Calculated properties

compound & space group & system & functional & remark & result \\
\hline
gaseous FeH(CO)3 & - & name: tricarbonylhydridoiron & binary-encounter-Bethe (BEB) theory on G0W0 levels//ωB97X-D3(BJ) & not checked against measurements & electron-impact TICS at 50 eV 11.8 Å²; electron-impact TICS at 70 eV 13.2 Å²; electron-impact TICS at 100 eV 13.7 Å²; electron-impact TICS at 200 eV 12.0 Å²; electron-impact TICS at 500 eV 7.74 Å²; electron-impact TICS at 1000 eV 4.89 Å² \\
tetragonal polymorph of ZrO$_2$ (P42/nmc) with 12.5% of its cation sites taken by Y and 6.25% by W & - & fully relaxed, single Zr$_{26}$Y$_4$W$_2$O$_{64}$ SQS & r2SCAN & the same calculation in r2SCAN+rVV10 missed its lab check; the tetragonal cell is distorted, and is tetragonal only on average & energy relative to the polar orthorhombic Pca2_1 phase -23.6 meV per formula unit \\
a-In–Ga–Zn–O with cation ratio In:Ga:Zn = 1:1:2 & - & Zn atom (neighbours O at 1.97, 1.98, 2.01 and 2.02 Å; nearest metal Zn at 2.89 Å; 5.1 Å from the defect) at an O vacancy with one H 2.2 Å away (charge 0; as H on metal; the missing O was bonded to 2 Ga and 1 Zn; the metals nearest to the vacant site are Ga at 1.9 Å, Zn at 2.5 Å, Ga at 2.7 Å, Zn at 3.1 Å and Zn at 3.2 Å) & HSE06 on r²SCAN geometries & not checked against measurements; a learned potential made the glass; the isotropic part lacks core polarization; this form is never the stable one in HSE06 & a$_{iso}$(⁶⁷Zn) 18.5 MHz; principal ⁶⁷Zn hyperfine coupling constant of smallest magnitude 17.5 MHz; ⁶⁷Zn hyperfine principal value (intermediate in magnitude) 17.7 MHz; principal value of A(⁶⁷Zn) with the largest magnitude 20.1 MHz \\
gaseous La(OH)(OEt) & - & name: ethoxo(hydroxo)lanthanum & ωB97M-V//ωB97X-D3(BJ) & not checked against measurements & IP_ad 4.76 eV \\
a-In–Ga–Zn–O with cation ratio In:Ga:Zn = 1:1:4 & - & H atom (of a hydroxyl; nearest O at 0.965 and 2.67 Å; its O has Zn at 2.05 Å (which has 4 O), Zn at 2.12 Å (5 O), Zn at 2.13 Å (5 O)) at interstitial H (charge -1; as a hydroxyl; nearest metals Zn at 2.5 Å, Zn at 2.5 Å, In at 2.7 Å, Zn at 2.7 Å and Zn at 2.8 Å) & r2SCAN & such values missed their lab check, which had only other elements; a learned potential made the glass; metals trap two of the electrons, and in HSE06 such forms are almost never as stable as charge +1; includes a lasting rearrangement of the glass & ²H C_Q 0.306 MHz; EFG tensor asymmetry 0.02 \\
rutile TiO$_2$ & - & Tc on the Ti site, charge 0, spin 3/2, about D2h symmetry, nucleus: O with 2 Ti at 1.95 Å and 1 Tc at 2.00 Å, 2.0 Å from the atom with the most spin, mean of 2 alike & HSE06 & - & oxygen-17 hyperfine interaction tensor eigenvalue closest to zero -0.41 MHz; ¹⁷O HFC principal value A$_{ii}$ (second largest in magnitude) 1.20 MHz; principal component of A(¹⁷O) with the largest absolute value 5.02 MHz; core spin-polarisation contribution to A$_{iso}$(¹⁷O) 1.53 MHz \\
fluorinated wurtzite ZnO(10-10), with 11.9 F per nm² & - & ligand transfer F* + Ga(NMe2)3 → NMe2* + GaF(NMe2)2, which hands NMe2 to a top Zn atom (originally bonded to 4 F and 1 O), 1.34 nm² cell & HSE06-D3(BJ)//r²SCAN+rVV10 & r2SCAN+rVV10 missed its lab check on barriers; a higher saddle may lie on the way; its electronic state is in doubt; the path was followed in a higher electronic state; the surface is metastable, as it has a lower form & activation energy E$_a$, referenced to the adsorbed state 1.75 eV; apparent activation barrier relative to the separated reactants -0.40 eV; reverse activation energy from the adsorbed products 0.54 eV \\
cuprite Cu$_2$O & - & Pd hopping between interstitial positions, path: the lowest for long-range travel, charge 0 & PBEsol & a rival form or path lies close; not checked against measurements & migration volume ΔV$_m$ = ∂E$_m$/∂P 0.2 Å3; lowest slope of migration energy vs. tensile biaxial strain in the (001) plane among hop orientations -61 meV/%; dE_m/dε for in-plane biaxial strain, (001) plane (ε > 0 in tension, max. over orientations) 31 meV/%; minimum strain derivative of the migration barrier over orientations, uniaxial stress along [110] (tensile strain positive) -75 meV/%; highest change in migration barrier per unit tensile strain over all orientations, uniaxial stress along [110] 58 meV/% \\
Ta/ZrN(100) (single adatom, bare surface) & - & adsorbed without reacting with the surface & RPBE & the same calculation in r2SCAN+rVV10 missed its lab check & adsorption energy relative to the isolated gas-phase atom (positive = exothermic) 3.98 eV \\
a-In–Ga–Zn–O with cation ratio In:Ga:Zn = 3:1:1 & - & O atom (bonded to 2 In and 2 Ga at 1.86 to 2.20 Å), melt-quench model no. 5, without defects & r²SCAN with semicore states & such values missed their lab check; a learned potential made the glass; the sign means little, as η is near 1 & ¹⁷O C_Q -1.76 MHz \\
an O vacancy near the interface of amorphous SiO2 on monolayer MoS2 & - & 4.0 Å into the amorphous SiO2 from interface 2, at a site bonded to 2 Si & HSE06+D3(BJ) & one site in one model; one charge is only metastable; this method missed its lab check & E$_t$ − E$_V$ (+2/+1, ML MoS$_2$) -0.14 eV; (+2/+1) defect level below E$_C$ of 1L MoS$_2$ 2.26 eV; (+2/+1) charge transition level above the a-SiO$_2$ VBM 2.61 eV; depth of the (+2/+1) defect level below the conduction band edge of amorphous SiO$_2$ 4.86 eV; E$_t$ − E$_V$ (+2/0, ML MoS$_2$) -0.35 eV; (+2/0) defect level below E$_C$ of 1L MoS$_2$ 2.47 eV \\
the reaction SiF2I2* → SiFI2* + F* on Ni/Si-terminated NiSi(010) (axes b < a < c) & - & - & harmonic transition-state theory on r²SCAN+rVV10//rev-vdW-DF2 & the same calculation in rev-vdW-DF2 missed its lab check on barriers; the path may rise further; only an estimate, as no saddle converged & log10(k$_1$/s⁻¹), forward step, T = 200 °C 10.7; log10(k$_1$/s⁻¹), forward step, T = 300 °C 10.9; log10(k$_1$/s⁻¹), forward step, T = 400 °C 11.1; log10 of the backward rate constant in site⁻¹ s⁻¹ at 300 °C and unit coverages -1.6; log10 of the reaction probability per gas-surface collision at 300 °C -0.5 \\
dissociation of adsorbed SiH$_3$CH$_3$ into adsorbed CH$_3$ and SiH$_3$ on Si-terminated NbSi$_2$(10$\bar{1}$2) with 6.5 preadsorbed Br atoms per nm² & - & slab cell with a surface area of 1.53 nm² & rev-vdW-DF2 & not checked against measurements; the surface itself rearranges; an adsorbed state may be short-lived & reaction energy for separately adsorbed reactants and products 0.17 eV \\
clean, distorted cubic TaN(100) surface & - & Al atom (bonded to 3 C, and to N of the surface) of intact adsorbed AlEt3, surface concentration Γ = 0.65 nm⁻² & r²SCAN ΔSCF on r²SCAN+rVV10 geometries & not checked against measurements; the thin slab distorts; the surface is metastable, as it has a lower form; the slab is probably too thin, so it may be 0.4 eV off & core-level Al 2p3/2 binding-energy shift (relative to Al bonded to 3 C in gaseous AlEt3, after adding the adsorbate-free surface's work function) -2.12 eV; initial-state part of the Al 2p3/2 shift (relative to Al bonded to 3 C in gaseous AlEt3, after adding the adsorbate-free surface's work function) 0.12 eV; final-state (screening) part of the Al 2p3/2 shift (relative to Al bonded to 3 C in gaseous AlEt3, after adding the adsorbate-free surface's work function) -2.24 eV \\
fluorinated β-Ga$_2$O$_3$(010), θ(F) = 11.6 nm⁻² & - & ligand transfer F* + Al(CH3)3 → CH3* + AlF(CH3)2, which hands CH3 to a top Ga atom (originally bonded to 3 F and 2 O), 1.37 nm² slab cell & rev-vdW-DF2//r²SCAN+rVV10 & r2SCAN+rVV10 missed its lab check on barriers; a bond has opened before the start, over an unknown barrier; a more strongly bound state lies off this path; the saddle may be that of another motion; the surface is metastable, as it has a lower form & E$_a$,overall (largest rise from any state to a later one, incl. desorption) 1.26 eV \\
CuAu-I ordered InGaAs2 & P-4m2 & Sn on In's site next to a vacancy of Ga, an ordered alloy, in its lowest form at each charge & HSE06 & not checked against measurements & Ω$_{rel}$ for q = -1 with E$_F$ at the valence-band maximum -12.4 Å3; V$_{rel}$ (q = -1, E$_F$ = CBM) -29.1 Å3; strain derivative of the defect formation energy, dE_f/dε, for biaxial tension in the (001) plane, q = -1, E$_F$ at the VBM 44 meV/%; strain coefficient of the formation energy (tension positive) for uniaxial loading along [100] of the tetragonal cell with free lateral relaxation, most negative or least positive over orientations, charge -1, Fermi level at E$_V$ 15 meV/%; formation energy change per unit tensile strain under uniaxial stress along [100] (tetragonal axes), highest value over orientations, q = -1, E$_F$ at the valence band maximum 28 meV/% \\